Computed values

With PBEsol, we obtain for Cu2BeSiSe4 in #38 (remark: doubtful: it relaxed to a cell whose proportions differ from the given one's by over 8%) a DOS near E_F (about ±0.4 eV) of 0.195 states/eV per atom and a ΔE relative to the I-42m configuration of 36.08 meV atom⁻¹.
With HSE06, we obtain for BaNbSb2O8 in P-3m1 a DOS near E_F (about ±0.4 eV) of 0.151 states/eV per atom.